{"formula": "reaction AlH2(Cp)* → AlH2* + (Cp)* on Al-terminated γ-TiAl(110)", "xc": "rev-vdW-DF2", "Al-C distance in the transition state (breaking bond) [Å]": 2.46, "magnitude of the transition state's imaginary frequency (rigid slab) [cm-1]": 62, "net Bader charge on the adsorbate in the transition state [e]": -1.17, "zero-point correction to the forward barrier [eV]": -0.06}
{"formula": "H3PO4-facilitated water attack on cluster-modeled SiGe (GeH2(SiH3)-SiH3) with Ge-Si bond rupture in an aqueous medium", "case": "adduct-free direct pathway, 1 M etchant, 3 added explicit waters", "xc": "ωB97M-V/SMD//B3LYP-D4", "remark": "this method missed its lab check", "electronic energy of the reactant complex relative to the separated reactants [kJ/mol]": -24.7, "electronic energy of the transition state relative to the separated reactants (Ge-O forms, Ge-Si breaks and H transfer) [kJ/mol]": 160.3, "electronic energy of the product complex relative to the separated reactants [kJ/mol]": -20.7}
{"formula": "InGaZnO4 in a low-density amorphous state at 5.24 g/cm³", "case": "O atom (bonded to 1 In and 2 Ga at 1.88 to 2.23 Å), quenched structure 1, no defects", "xc": "LAK on r2SCAN geometries", "remark": "such values missed their lab check; a learned potential made the glass", "quadrupole coupling C_Q of ¹⁷O [MHz]": 4.21}
{"formula": "Ti3Si", "sg": "P42/n, no. 86", "xc": "optB88-vdW//rev-vdW-DF2", "remark": "not checked against measurements", "harmonic free energy of formation at 200 °C [eV/atom]": -0.452, "harmonic free energy of formation at 300 °C [eV/atom]": -0.451, "harmonic free energy of formation at 400 °C [eV/atom]": -0.449}